Computed values

Calculations on H|Ge1Si1|H at −0.5% strain with 6×10¹² holes per cm² with VASP (PBE, rigid bands) yield a Stark contribution to the band-gap shift of 64 meV.